Relaxed structures from a DFT study of Ca on B's site at the coherent twin boundary on (111) in BP (F-43m); a rotation twin

They can include metastable forms, forms that only their symmetry keeps from distorting, and reference structures, such as a clean host or a free molecule. Many lattices were held, and may come from another functional. Learned potentials proposed many of the starting structures, and made any amorphous part.

A periodic cell with the fault and a point defect at one site (167 B, 1 Ca and 168 P atoms, charge -1), relaxed in r2SCAN:
336
Lattice="9.6139 -5.5506 0 0 11.1011 0 0 0 36.678" pbc="T T T"
P 9.61 -5.549 1.921
P 4.802 -2.773 1.918
P 8.008 -2.773 1.918
P 3.2 0.002 1.921
P 6.405 0.002 1.921
P 9.609 0.001 1.918
P 1.598 2.777 1.921
P 4.803 2.777 1.921
P 8.006 2.777 1.918
P 3.2 5.552 1.921
P 6.405 5.553 1.919
P 1.598 8.327 1.919
B 6.405 -3.697 2.565
B 9.609 -3.698 2.572
B 4.802 -0.923 2.572
B 8.007 -0.923 2.57
B 3.2 1.852 2.573
B 6.405 1.852 2.572
B 9.608 1.851 2.565
B 1.598 4.627 2.572
B 4.803 4.628 2.572
B 8.007 4.627 2.57
B 3.2 7.403 2.57
B 1.598 10.177 2.572
P 6.403 -3.695 4.52
P 9.607 -3.697 4.531
P 4.801 -0.923 4.532
P 8.006 -0.922 4.529
P 3.199 1.853 4.532
P 6.404 1.853 4.532
P 9.606 1.852 4.52
P 1.596 4.629 4.531
P 4.802 4.63 4.531
P 8.005 4.628 4.528
P 3.199 7.405 4.528
P 1.596 10.177 4.531
B 6.404 -1.849 5.18
B 9.606 -1.846 5.181
B 1.596 0.927 5.182
B 4.802 0.928 5.184
B 8.008 0.928 5.18
B 3.2 3.705 5.182
B 6.405 3.704 5.183
B 9.606 3.697 5.174
B 1.591 6.483 5.174
B 4.806 6.484 5.174
B 8 6.481 5.174
B 3.199 9.253 5.183
P 3.199 -1.846 7.142
P 6.406 -1.848 7.14
P 9.606 -1.846 7.14
P 1.59 0.924 7.139
P 4.804 0.927 7.142
P 8.008 0.927 7.14
P 3.199 3.712 7.139
P 6.403 3.704 7.142
P 9.601 3.696 7.129
P 1.59 6.49 7.129
P 4.804 6.489 7.129
P 7.994 6.479 7.129
B 4.804 -2.767 7.797
B 8.006 -2.775 7.796
B 3.2 0.001 7.793
B 6.414 -0.002 7.789
B 9.611 0.005 7.796
B 1.592 2.782 7.786
B 4.804 2.78 7.793
B 8.003 2.774 7.797
B 9.581 5.54 7.761
B 3.197 5.586 7.76
B 6.397 5.555 7.795
B 1.593 8.335 7.795
P 9.582 5.539 9.726
P 3.199 5.587 9.724
P 4.806 -2.768 9.786
P 8.006 -2.773 9.786
P 3.201 0.001 9.777
P 6.408 0.002 9.769
P 9.61 0.005 9.786
P 1.597 2.778 9.766
P 4.804 2.779 9.776
P 8.005 2.773 9.786
P 6.401 5.557 9.786
P 1.593 8.331 9.786
B 1.557 0.9 10.347
B 3.204 3.754 10.341
B 3.2 -1.847 10.445
B 6.408 -1.845 10.448
B 4.815 0.921 10.429
B 8.007 0.924 10.448
B -0.001 3.701 10.439
B 6.405 3.704 10.444
B 9.603 3.7 10.441
B 1.597 6.483 10.441
B 4.802 6.486 10.441
B 8.003 6.477 10.442
P 1.372 0.757 12.234
P 3.235 3.999 12.224
P 6.424 -1.861 12.419
P 3.207 -1.849 12.412
P 4.893 0.876 12.371
P 8.029 0.92 12.419
P 0.008 3.696 12.404
P 6.411 3.699 12.411
P 9.589 3.666 12.416
P 1.584 6.506 12.418
P 4.826 6.516 12.416
P 7.978 6.478 12.418
B 9.575 -3.723 13.043
B 1.602 4.673 13.042
B 4.837 4.689 13.048
B 1.563 10.12 13.048
B 6.409 -3.685 13.065
B 4.835 -0.943 13.058
B 8.019 -0.928 13.066
B 6.44 1.835 13.058
B 9.602 1.845 13.065
B 8.008 4.625 13.067
B 3.205 7.405 13.067
Ca 2.943 2.021 13.672
P 6.415 -3.702 15.04
P 4.817 -0.93 15.036
P 8.018 -0.929 15.037
P 0.008 1.836 15.04
P 6.419 1.844 15.036
P 1.619 4.626 15.04
P 4.809 4.629 15.031
P 8.014 4.619 15.038
P 0.005 7.397 15.04
P 3.212 7.403 15.038
P 1.6 10.172 15.031
B 4.814 -2.777 15.705
B 8.02 -2.776 15.701
B 6.415 -0.003 15.703
B 8.017 2.77 15.705
B 0.005 5.544 15.7
B 6.417 5.546 15.701
B 3.214 5.552 15.705
B 1.61 8.322 15.701
B 0.004 11.092 15.705
B 3.212 -0.084 15.769
B 1.551 2.805 15.805
B 4.882 2.81 15.77
P 3.232 1.832 16.078
P 8.019 -2.776 17.676
P 3.214 -0.063 17.736
P 6.422 -0.007 17.674
P 1.568 2.795 17.75
P 4.865 2.799 17.736
P 8.022 2.775 17.678
P 0.005 5.545 17.676
P 6.421 5.546 17.676
P 3.214 5.551 17.676
P 1.612 8.318 17.676
P 4.813 8.317 17.678
P 0.004 11.093 17.676
B 8.019 -4.626 18.326
B 6.414 -1.857 18.326
B 8.02 0.924 18.326
B 1.606 6.47 18.326
B 4.819 6.47 18.328
B 0.011 9.243 18.328
B 9.588 -1.835 18.38
B 1.597 0.908 18.355
B 4.832 0.91 18.353
B 3.217 3.714 18.355
B 6.454 3.717 18.38
B 3.212 9.203 18.38
P 8.02 -4.628 20.293
P 6.415 -1.854 20.293
P 9.604 -1.845 20.321
P 1.604 0.915 20.306
P 4.821 0.917 20.304
P 8.018 0.922 20.293
P 3.214 3.704 20.306
P 6.434 3.706 20.32
P 1.609 6.47 20.293
P 4.815 6.47 20.295
P 0.009 9.247 20.295
P 3.212 9.226 20.321
B 6.417 -3.704 20.948
B 3.213 1.846 20.948
B 0.007 7.396 20.948
B 4.814 -0.935 20.957
B 8.009 -0.924 20.965
B 0.003 1.848 20.957
B 6.421 1.849 20.957
B 1.605 4.624 20.957
B 4.82 4.624 20.959
B 8.029 4.627 20.965
B 3.212 7.385 20.965
B 1.61 10.165 20.959
P 6.416 -3.704 22.909
P 4.814 -0.931 22.914
P 8.011 -0.925 22.918
P 0.004 1.847 22.914
P 3.211 1.846 22.909
P 6.418 1.847 22.914
P 1.607 4.624 22.914
P 4.815 4.624 22.915
P 8.025 4.626 22.918
P 0.006 7.397 22.909
P 3.211 7.389 22.919
P 1.608 10.17 22.915
B 8.015 -2.777 23.566
B 0.009 -0.002 23.572
B 3.211 -0.004 23.564
B 6.412 -0.002 23.571
B 1.608 2.772 23.563
B 4.814 2.772 23.564
B 8.02 2.773 23.566
B 0.004 5.548 23.566
B 3.211 5.543 23.572
B 6.418 5.549 23.566
B 1.608 8.319 23.566
B 4.813 8.32 23.566
P 4.812 -2.779 25.522
P 8.015 -2.777 25.522
P 0.006 -0.002 25.525
P 3.209 -0.003 25.521
P 6.412 -0.001 25.525
P 1.607 2.773 25.521
P 4.812 2.773 25.521
P 8.018 2.773 25.522
P 0.004 5.549 25.522
P 3.209 5.546 25.525
P 6.415 5.549 25.523
P 1.607 8.322 25.523
B 8.016 -4.627 26.177
B 3.209 -1.853 26.175
B 6.413 -1.852 26.177
B 1.608 0.923 26.177
B 4.81 0.923 26.177
B 8.015 0.923 26.177
B 0.004 3.698 26.175
B 3.209 3.697 26.177
B 6.414 3.698 26.175
B 1.606 6.472 26.177
B 4.812 6.473 26.177
B 0.005 9.248 26.177
P 8.014 -4.627 28.158
P 3.207 -1.852 28.157
P 6.412 -1.852 28.158
P 1.605 0.924 28.158
P 4.809 0.924 28.158
P 8.014 0.924 28.158
P 0.003 3.699 28.157
P 3.207 3.698 28.158
P 6.412 3.699 28.157
P 1.605 6.474 28.158
P 4.81 6.474 28.158
P 0.003 9.249 28.158
B 4.809 -2.777 28.815
B 8.014 -2.777 28.815
B 0.003 -0.001 28.815
B 3.207 -0.001 28.815
B 6.412 -0.001 28.815
B 1.605 2.774 28.815
B 4.81 2.774 28.815
B 8.014 2.774 28.815
B 0.002 5.549 28.815
B 3.207 5.549 28.815
B 6.412 5.549 28.815
B 1.605 8.324 28.815
P 4.808 -2.776 30.77
P 8.013 -2.776 30.77
P 0.001 -0.001 30.77
P 3.206 -0.001 30.77
P 6.41 -0.001 30.77
P 1.603 2.774 30.77
P 4.808 2.774 30.77
P 8.013 2.774 30.77
P 0.001 5.549 30.77
P 3.206 5.55 30.77
P 6.41 5.549 30.77
P 1.603 8.325 30.77
B 6.41 -3.701 31.421
B 1.603 -0.926 31.422
B 4.808 -0.926 31.422
B 8.012 -0.926 31.421
B 0.001 1.849 31.421
B 3.206 1.85 31.422
B 6.41 1.849 31.422
B 1.603 4.625 31.421
B 4.808 4.625 31.421
B 8.012 4.625 31.421
B 0.001 7.4 31.421
B 3.206 7.4 31.421
P 6.409 -3.701 33.379
P 1.601 -0.925 33.379
P 4.806 -0.925 33.379
P 8.011 -0.925 33.379
P -0.001 1.85 33.379
P 3.204 1.85 33.379
P 6.408 1.85 33.379
P 1.602 4.625 33.379
P 4.806 4.625 33.379
P 8.011 4.625 33.379
P -0.001 7.4 33.379
P 3.204 7.401 33.379
B 8.011 -4.626 34.03
B 3.204 -1.85 34.03
B 6.408 -1.85 34.03
B 1.601 0.925 34.031
B 4.806 0.925 34.031
B 8.01 0.925 34.03
B -0.001 3.7 34.03
B 3.204 3.7 34.031
B 6.408 3.7 34.03
B 9.613 3.7 34.03
B 1.602 6.476 34.03
B 4.806 6.476 34.03
P 8.009 -4.625 35.988
P 3.202 -1.849 35.988
P 6.407 -1.849 35.988
P 9.612 -1.85 35.987
P 1.6 0.926 35.989
P 4.804 0.926 35.989
P 8.009 0.926 35.988
P 3.202 3.701 35.989
P 6.406 3.701 35.988
P 9.611 3.701 35.988
P 1.6 6.476 35.988
P 4.804 6.477 35.988
B 9.611 -5.55 36.64
B 4.804 -2.774 36.638
B 8.01 -2.774 36.638
B 3.202 0.001 36.64
B 6.406 0.001 36.64
B 9.611 0 36.638
B 1.6 2.776 36.64
B 4.804 2.776 36.64
B 8.008 2.776 36.638
B 3.202 5.551 36.64
B 6.406 5.551 36.639
B 1.6 8.327 36.639

A periodic cell with the fault and a point defect at one site (167 B, 1 Ca and 168 P atoms, charge -1), relaxed in r2SCAN:
336
Lattice="9.6139 -5.5506 0 0 11.1011 0 0 0 36.678" pbc="T T T"
P 4.808 -2.776 1.93
P 8.013 -2.776 1.93
P 0.001 -0.001 1.931
P 3.206 -0.001 1.931
P 6.41 -0.001 1.93
P 1.603 2.774 1.93
P 4.808 2.774 1.93
P 8.013 2.775 1.93
P 3.206 5.55 1.93
P 6.41 5.55 1.93
P 0.001 5.55 1.93
P 1.603 8.325 1.93
B 6.411 -3.702 2.582
B 1.604 -0.926 2.583
B 4.809 -0.926 2.581
B 8.014 -0.926 2.581
B 0.002 1.849 2.582
B 3.206 1.849 2.582
B 6.411 1.849 2.581
B 1.604 4.625 2.581
B 4.809 4.624 2.58
B 8.013 4.625 2.582
B 0.002 7.4 2.582
B 3.206 7.4 2.581
P 6.413 -3.703 4.541
P 1.606 -0.927 4.542
P 4.811 -0.928 4.54
P 8.016 -0.927 4.539
P 0.003 1.848 4.541
P 3.208 1.848 4.541
P 6.412 1.848 4.539
P 1.605 4.624 4.539
P 4.81 4.622 4.539
P 8.015 4.623 4.541
P 0.003 7.399 4.542
P 3.209 7.398 4.54
B 8.016 -4.628 5.193
B 3.209 -1.853 5.192
B 6.416 -1.851 5.189
B 1.605 0.923 5.193
B 4.811 0.922 5.19
B 8.015 0.923 5.191
B 0.004 3.699 5.192
B 3.208 3.699 5.191
B 6.413 3.697 5.192
B 1.607 6.473 5.191
B 4.811 6.471 5.189
B 0.003 9.249 5.193
P 6.42 -1.854 7.146
P 4.813 0.921 7.148
P 8.016 0.922 7.149
P 3.209 3.697 7.148
P 1.609 6.472 7.148
P 4.815 6.468 7.146
P 8.018 -4.63 7.152
P 3.213 -1.856 7.15
P 1.608 0.922 7.152
P 0.006 3.699 7.151
P 6.413 3.695 7.151
P 0.005 9.247 7.152
B 4.825 -2.786 7.79
B 8.02 -2.779 7.803
B 0.006 -0.004 7.809
B 3.212 -0.002 7.801
B 6.416 -0.004 7.805
B 1.609 2.773 7.804
B 4.808 2.769 7.798
B 8.016 2.77 7.803
B 3.211 5.547 7.805
B 6.416 5.545 7.803
B 0.005 5.551 7.799
B 1.607 8.32 7.801
P 4.834 -2.791 9.765
P 8.024 -2.778 9.787
P 0.007 -0.005 9.795
P 3.217 -0.01 9.783
P 6.418 -0.006 9.791
P 1.609 2.774 9.788
P 4.806 2.765 9.778
P 8.015 2.768 9.787
P 3.213 5.545 9.79
P 6.417 5.54 9.786
P 0.008 5.554 9.78
P 1.616 8.319 9.783
B 3.244 -1.874 10.393
B 6.424 -1.858 10.443
B 1.613 0.922 10.446
B 4.813 0.919 10.445
B 8.019 0.921 10.449
B 0.009 3.712 10.434
B 3.211 3.694 10.449
B 6.4 3.684 10.429
B 1.61 6.472 10.445
B 4.82 6.466 10.442
B 0.007 9.243 10.445
B 8.017 -4.629 10.45
P 3.24 -1.871 12.338
P 8.017 -4.628 12.412
P 6.427 -1.855 12.406
P 1.602 0.932 12.407
P 4.819 0.919 12.408
P 8.018 0.922 12.414
P 0.008 3.709 12.387
P 3.209 3.695 12.414
P 6.4 3.686 12.38
P 9.606 3.696 12.406
P 1.613 6.467 12.408
P 4.819 6.462 12.406
B 4.834 -0.928 13.049
B 0.001 1.882 13.04
B 7.976 4.607 13.028
B 3.221 7.378 13.048
B 1.623 10.163 12.954
B 6.416 -3.704 13.068
B 8.025 -0.927 13.068
B 3.212 1.842 13.065
B 6.414 1.845 13.066
B 1.608 4.622 13.067
B 4.812 4.614 13.067
B 0.01 7.398 13.063
P 2.398 -1.38 14.663
P 6.42 -3.705 15.039
P 9.605 -3.569 14.981
P 4.883 -0.928 15.038
P 8.022 -0.911 15.043
P 6.405 1.82 15.041
P 3.203 1.854 15.032
P 9.611 1.852 15.03
P 1.622 4.643 15.042
P 4.792 4.609 15.043
P 7.849 4.562 14.96
P 3.249 7.335 15.037
B 4.828 -2.786 15.697
B 8.004 -2.746 15.69
B 3.299 0.01 15.692
B 6.449 -0.002 15.694
B 1.603 2.814 15.681
B 4.813 2.764 15.691
B 7.976 2.758 15.678
B 3.221 5.516 15.694
B 6.363 5.547 15.69
B 0.011 5.552 15.691
B 1.649 8.235 15.688
Ca 0.536 10.722 15.879
P 4.807 -2.773 17.663
P 7.992 -2.757 17.665
P 3.191 0.002 17.666
P 6.402 0.01 17.663
P 9.6 0.009 17.66
P 1.589 2.788 17.66
P 4.794 2.785 17.66
P 7.996 2.787 17.659
P 3.193 5.555 17.663
P 6.384 5.562 17.664
P 1.599 8.339 17.665
P 9.529 -5.492 18.209
B 3.203 -1.846 18.322
B 6.398 -1.834 18.329
B 9.599 -1.841 18.322
B 4.795 0.94 18.321
B 8 0.938 18.326
B 3.19 3.708 18.327
B 6.395 3.712 18.322
B 1.584 6.481 18.321
B 4.788 6.481 18.329
B 7.898 -4.558 18.418
B 1.614 0.963 18.393
B 9.59 3.681 18.392
P 7.94 -4.582 20.349
P 3.193 -1.841 20.29
P 6.392 -1.838 20.299
P 9.6 -1.838 20.289
P 4.793 0.938 20.294
P 8.001 0.935 20.295
P 1.622 0.957 20.331
P 3.194 3.708 20.296
P 6.394 3.71 20.289
P 9.599 3.674 20.329
P 1.586 6.485 20.294
P 4.789 6.488 20.299
B 1.592 -0.916 20.95
B 4.792 -0.911 20.946
B 7.997 -0.915 20.947
B 6.398 1.86 20.944
B 1.59 4.634 20.944
B 4.792 4.637 20.947
B 3.187 7.41 20.946
B 6.361 -3.671 21.003
B 9.594 -3.684 20.954
B 9.6 1.839 20.984
B 3.21 1.872 20.986
B 7.989 4.637 20.953
P 6.376 -3.68 22.94
P 9.599 -3.687 22.912
P 1.591 -0.916 22.91
P 4.791 -0.914 22.911
P 7.998 -0.916 22.91
P 9.6 1.846 22.929
P 3.204 1.867 22.93
P 6.397 1.86 22.909
P 1.589 4.634 22.909
P 4.795 4.635 22.911
P 7.995 4.635 22.912
P 3.188 7.412 22.911
B 9.6 -5.541 23.562
B 4.782 -2.759 23.583
B 7.994 -2.764 23.571
B 3.193 0.011 23.569
B 6.396 0.009 23.563
B 9.601 0.001 23.576
B 1.591 2.786 23.568
B 4.801 2.789 23.577
B 7.998 2.782 23.568
B 3.191 5.56 23.563
B 6.392 5.562 23.571
B 1.588 8.333 23.569
P 9.602 -5.543 25.522
P 4.788 -2.763 25.534
P 8 -2.766 25.527
P 3.193 0.008 25.526
P 6.397 0.008 25.523
P 9.603 0.002 25.53
P 1.591 2.784 25.526
P 4.801 2.786 25.53
P 7.999 2.782 25.526
P 3.193 5.558 25.523
P 6.396 5.558 25.527
P 1.591 8.334 25.526
B 8 -4.618 26.179
B 3.189 -1.84 26.188
B 6.396 -1.842 26.181
B 9.603 -1.845 26.185
B 1.591 0.933 26.179
B 4.796 0.933 26.18
B 8 0.931 26.18
B 3.195 3.708 26.18
B 6.4 3.709 26.186
B 9.602 3.708 26.179
B 1.591 6.482 26.18
B 4.794 6.484 26.181
P 8.003 -4.62 28.162
P 3.194 -1.843 28.166
P 6.4 -1.844 28.163
P 9.605 -1.846 28.165
P 1.593 0.931 28.161
P 4.798 0.931 28.162
P 8.002 0.93 28.162
P 3.196 3.706 28.162
P 6.401 3.706 28.165
P 9.605 3.706 28.161
P 1.594 6.481 28.162
P 4.797 6.481 28.163
B 9.605 -5.545 28.82
B 4.798 -2.77 28.821
B 8.003 -2.77 28.821
B 3.196 0.006 28.822
B 6.401 0.006 28.821
B 9.606 0.005 28.821
B 1.594 2.78 28.821
B 4.799 2.781 28.821
B 8.004 2.78 28.821
B 3.196 5.556 28.821
B 6.401 5.557 28.821
B 1.593 8.331 28.822
P 9.607 -5.547 30.776
P 4.801 -2.771 30.776
P 8.005 -2.772 30.776
P 3.198 0.005 30.777
P 6.403 0.004 30.776
P 9.607 0.004 30.776
P 1.596 2.779 30.776
P 4.8 2.779 30.776
P 8.006 2.779 30.776
P 3.198 5.554 30.776
P 6.403 5.555 30.776
P 1.595 8.329 30.777
B 6.403 -3.697 31.429
B 9.608 -3.697 31.428
B 1.596 -0.921 31.429
B 4.801 -0.921 31.429
B 8.006 -0.921 31.429
B 3.199 1.854 31.429
B 6.403 1.854 31.429
B 9.608 1.854 31.429
B 1.596 4.629 31.429
B 4.801 4.629 31.428
B 8.006 4.629 31.428
B 3.199 7.404 31.429
P 6.405 -3.698 33.387
P 9.61 -3.698 33.387
P 1.598 -0.923 33.387
P 4.803 -0.923 33.387
P 8.008 -0.923 33.387
P 3.201 1.852 33.387
P 6.405 1.852 33.387
P 9.61 1.852 33.387
P 1.598 4.628 33.387
P 4.803 4.628 33.387
P 8.008 4.628 33.387
P 3.201 7.403 33.387
B 8.008 -4.623 34.039
B 3.201 -1.848 34.039
B 6.406 -1.848 34.039
B 9.611 -1.848 34.039
B 1.599 0.927 34.039
B 4.804 0.927 34.039
B 8.008 0.927 34.039
B 3.201 3.702 34.039
B 6.406 3.702 34.039
B 9.611 3.703 34.039
B 1.599 6.478 34.039
B 4.804 6.478 34.039
P 8.01 -4.625 35.997
P 3.203 -1.85 35.998
P 6.408 -1.849 35.997
P 9.613 -1.849 35.997
P 1.601 0.926 35.998
P 4.806 0.926 35.997
P 8.01 0.926 35.997
P 3.203 3.701 35.997
P 6.408 3.701 35.997
P 9.613 3.701 35.998
P 1.601 6.476 35.997
P 4.806 6.476 35.997
B 4.806 -2.775 36.649
B 8.011 -2.775 36.649
B -0.001 0.001 36.65
B 3.204 0 36.65
B 6.409 0 36.649
B 1.601 2.776 36.649
B 4.806 2.775 36.649
B 8.011 2.776 36.649
B -0.001 5.551 36.649
B 3.204 5.551 36.649
B 6.409 5.551 36.649
B 1.601 8.326 36.649

A periodic cell with the fault and a point defect at one site (167 B, 1 Ca and 168 P atoms, charge -1), relaxed in r2SCAN:
336
Lattice="9.6139 -5.5506 0 0 11.1011 0 0 0 36.678" pbc="T T T"
P 4.81 -2.772 1.927
P 8.015 -2.773 1.928
P 0.003 0.003 1.929
P 3.207 0.003 1.928
P 6.412 0.003 1.927
P 1.605 2.778 1.928
P 4.81 2.778 1.927
P 8.014 2.778 1.928
P 0.003 5.554 1.927
P 3.208 5.553 1.927
P 6.412 5.553 1.928
P 1.605 8.329 1.928
B 6.413 -3.698 2.579
B 1.606 -0.922 2.58
B 4.81 -0.922 2.578
B 8.015 -0.922 2.578
B 0.003 1.853 2.58
B 3.208 1.853 2.579
B 6.412 1.853 2.578
B 1.606 4.628 2.578
B 4.81 4.628 2.578
B 8.015 4.628 2.58
B 0.003 7.404 2.579
B 3.208 7.404 2.578
P 6.413 -3.697 4.538
P 1.606 -0.922 4.538
P 4.811 -0.922 4.537
P 8.016 -0.921 4.535
P 0.004 1.854 4.539
P 3.208 1.853 4.538
P 6.412 1.854 4.536
P 1.606 4.629 4.537
P 4.811 4.628 4.536
P 8.015 4.629 4.539
P 0.004 7.405 4.538
P 3.209 7.404 4.536
B 8.016 -4.622 5.19
B 3.21 -1.847 5.188
B 6.415 -1.846 5.186
B 1.606 0.928 5.19
B 4.812 0.928 5.188
B 8.014 0.929 5.186
B 0.004 3.705 5.188
B 3.209 3.704 5.188
B 6.413 3.703 5.189
B 1.608 6.48 5.186
B 4.811 6.477 5.186
B 0.004 9.254 5.19
P 8.016 -4.622 7.149
P 3.213 -1.849 7.145
P 6.417 -1.846 7.142
P 1.607 0.928 7.148
P 4.812 0.928 7.145
P 8.014 0.931 7.142
P 0.005 3.707 7.145
P 3.209 3.704 7.145
P 6.412 3.703 7.147
P 1.609 6.481 7.142
P 4.813 6.475 7.142
P 0.005 9.255 7.148
B 4.821 -2.778 7.788
B 8.017 -2.77 7.797
B 0.005 0.003 7.803
B 3.212 0.003 7.796
B 6.415 0.003 7.8
B 1.608 2.781 7.796
B 4.809 2.777 7.798
B 8.015 2.778 7.799
B 0.005 5.564 7.788
B 3.21 5.554 7.801
B 6.413 5.552 7.799
B 1.609 8.328 7.797
P 4.829 -2.782 9.763
P 8.021 -2.766 9.78
P 0.005 0.003 9.787
P 3.217 0 9.777
P 6.416 0.004 9.786
P 1.608 2.786 9.777
P 4.809 2.776 9.781
P 8.013 2.779 9.782
P 6.414 5.55 9.782
P 0.006 5.572 9.764
P 3.211 5.554 9.786
P 1.615 8.329 9.78
B 8.013 -4.621 10.439
B 3.24 -1.863 10.404
B 6.418 -1.848 10.441
B 1.613 0.931 10.432
B 4.813 0.927 10.443
B 8.016 0.932 10.441
B 0.007 3.736 10.406
B 3.21 3.703 10.443
B 6.406 3.698 10.436
B 1.609 6.482 10.441
B 4.816 6.475 10.441
B 0.005 9.249 10.439
P 3.237 -1.863 12.344
P 0.006 3.733 12.347
P 8.014 -4.623 12.397
P 6.416 -1.847 12.406
P 1.608 0.928 12.386
P 4.813 0.927 12.407
P 8.014 0.932 12.406
P 3.21 3.703 12.407
P 6.413 3.702 12.392
P 1.609 6.479 12.406
P 4.815 6.474 12.406
P 0.003 9.251 12.396
B 1.648 -0.952 12.952
B 0 1.902 12.956
B 8.005 4.621 13.048
B 6.414 -3.698 13.061
B 4.815 -0.925 13.056
B 8.016 -0.916 13.055
B 3.205 1.85 13.055
B 6.411 1.854 13.063
B 1.607 4.631 13.057
B 4.812 4.623 13.063
B 0.005 7.403 13.061
B 3.215 7.399 13.055
P 9.579 -3.402 14.843
P 1.854 9.99 14.836
P 4.841 -0.924 15.036
P 7.991 -0.886 15.034
P 3.195 1.844 15.022
P 6.396 1.839 15.037
P 9.61 1.848 15.03
P 4.792 4.618 15.037
P 7.936 4.581 14.995
P 1.621 4.653 15.036
P 3.23 7.361 15.034
P 6.407 7.397 15.03
B 7.978 -2.712 15.667
B 3.245 -0.025 15.66
B 6.41 0.015 15.684
B 1.6 2.821 15.66
B 4.8 2.77 15.684
B 7.984 2.758 15.677
B 3.219 5.541 15.684
B 6.381 5.534 15.677
B -0.001 5.552 15.685
B 1.641 8.263 15.667
B 4.809 8.323 15.685
Ca 0.307 0.163 16.276
P 8.008 -2.772 17.649
P 1.604 8.32 17.649
P 3.196 -0.016 17.659
P 6.402 -0.002 17.658
P 9.606 0 17.656
P 1.585 2.774 17.658
P 4.8 2.771 17.654
P 8.001 2.769 17.654
P 3.2 5.545 17.658
P 6.399 5.543 17.654
P 4.804 8.318 17.656
B 6.401 -1.855 18.319
B 9.603 -1.85 18.323
B 4.797 0.924 18.318
B 8.004 0.922 18.324
B 3.199 3.692 18.318
B 6.403 3.696 18.321
B 1.594 6.469 18.318
B 4.801 6.469 18.324
B 3.2 9.24 18.323
B 1.652 0.953 18.424
B 9.606 3.616 18.385
B 7.934 6.511 18.385
P 9.582 5.533 18.68
P 6.397 -1.855 20.294
P 9.604 -1.851 20.294
P 4.799 0.923 20.293
P 8.006 0.915 20.296
P 3.2 3.693 20.294
P 6.397 3.692 20.291
P 1.593 6.466 20.294
P 4.797 6.474 20.296
P 3.2 9.241 20.294
P 1.636 0.943 20.367
P 9.605 3.637 20.351
P 7.953 6.498 20.351
B 4.799 -0.927 20.943
B 7.999 -0.932 20.946
B 6.403 1.842 20.943
B 1.598 4.618 20.943
B 4.798 4.623 20.943
B 3.193 7.392 20.946
B 9.601 -3.688 20.972
B 9.607 1.802 20.997
B 3.23 1.864 20.997
B 7.987 4.61 20.968
B 6.364 7.417 20.997
B 1.608 10.157 20.972
P 9.605 -3.698 22.923
P 4.799 -0.929 22.91
P 8.004 -0.932 22.912
P 6.404 1.845 22.91
P 9.607 1.825 22.937
P 3.215 1.855 22.938
P 1.596 4.619 22.91
P 4.801 4.621 22.91
P 7.998 4.617 22.92
P 3.196 7.395 22.912
P 6.386 7.406 22.938
P 1.601 10.165 22.923
B 7.999 -2.777 23.576
B 3.202 -0.003 23.573
B 6.402 -0.005 23.565
B 9.607 -0.017 23.582
B 1.6 2.773 23.574
B 4.81 2.776 23.581
B 8.005 2.765 23.573
B 3.198 5.545 23.565
B 6.398 5.548 23.573
B 9.607 5.545 23.565
B 1.595 8.314 23.575
B 4.79 8.326 23.582
P 8.004 -2.778 25.531
P 3.202 -0.004 25.53
P 6.404 -0.004 25.525
P 9.609 -0.012 25.534
P 1.599 2.773 25.53
P 4.809 2.775 25.534
P 8.006 2.769 25.529
P 3.2 5.546 25.525
P 6.402 5.547 25.529
P 9.609 5.546 25.524
P 1.598 8.319 25.53
P 4.795 8.325 25.534
B 6.402 -1.853 26.184
B 9.609 -1.858 26.189
B 1.598 0.921 26.18
B 4.804 0.922 26.183
B 8.007 0.918 26.183
B 3.202 3.697 26.183
B 6.407 3.698 26.188
B 9.609 3.695 26.18
B 1.597 6.468 26.184
B 4.8 6.473 26.183
B 8.006 6.472 26.18
B 3.197 9.248 26.189
P 6.405 -1.852 28.165
P 9.611 -1.855 28.167
P 1.6 0.922 28.163
P 4.805 0.922 28.164
P 8.008 0.921 28.164
P 3.202 3.698 28.164
P 6.407 3.698 28.167
P 9.611 3.697 28.163
P 1.599 6.471 28.165
P 4.803 6.473 28.164
P 8.008 6.473 28.163
P 3.2 9.248 28.167
B 8.008 -2.778 28.823
B 3.202 -0.002 28.823
B 6.407 -0.002 28.823
B 9.611 -0.003 28.823
B 1.6 2.772 28.823
B 4.805 2.773 28.823
B 8.01 2.773 28.823
B 3.202 5.548 28.823
B 6.407 5.549 28.823
B 9.611 5.548 28.821
B 1.599 8.323 28.823
B 4.804 8.323 28.823
P 8.01 -2.777 30.777
P 3.203 -0.001 30.777
P 6.408 -0.001 30.777
P 9.612 -0.002 30.778
P 1.601 2.773 30.777
P 4.806 2.774 30.777
P 8.011 2.774 30.777
P 3.203 5.549 30.777
P 6.408 5.549 30.777
P 9.613 5.549 30.776
P 1.6 8.324 30.777
P 4.806 8.324 30.777
B 4.806 -0.926 31.429
B 8.011 -0.926 31.429
B -0.001 1.849 31.428
B 3.204 1.849 31.43
B 6.408 1.849 31.429
B 9.613 1.849 31.43
B 1.601 4.624 31.429
B 4.806 4.624 31.429
B 8.011 4.624 31.428
B 3.204 7.4 31.429
B 6.408 7.4 31.43
B 1.601 10.175 31.428
P 6.41 -3.701 33.387
P 1.603 -0.925 33.386
P 4.807 -0.925 33.386
P 8.012 -0.925 33.386
P 0.001 1.85 33.386
P 3.205 1.85 33.387
P 6.41 1.85 33.386
P 1.603 4.625 33.386
P 4.807 4.626 33.387
P 8.012 4.625 33.386
P 0 7.401 33.387
P 3.205 7.401 33.386
B 8.013 -4.625 34.038
B 3.205 -1.85 34.038
B 6.41 -1.85 34.038
B 1.603 0.925 34.038
B 4.808 0.925 34.038
B 8.012 0.925 34.038
B 0.001 3.7 34.038
B 3.205 3.701 34.038
B 6.41 3.701 34.038
B 1.603 6.476 34.038
B 4.808 6.476 34.038
B 0.001 9.251 34.038
P 8.013 -4.624 35.996
P 3.206 -1.849 35.996
P 6.411 -1.849 35.996
P 1.604 0.926 35.996
P 4.809 0.927 35.996
P 8.013 0.926 35.996
P 0.002 3.701 35.996
P 3.206 3.702 35.996
P 6.411 3.702 35.996
P 1.604 6.477 35.996
P 4.809 6.477 35.996
P 0.002 9.252 35.996
B 4.809 -2.773 36.647
B 8.014 -2.774 36.648
B 0.002 0.001 36.648
B 3.207 0.002 36.648
B 6.411 0.002 36.647
B 1.604 2.777 36.648
B 4.809 2.777 36.647
B 8.014 2.777 36.648
B 0.002 5.552 36.647
B 3.207 5.552 36.647
B 6.411 5.552 36.648
B 1.604 8.328 36.648
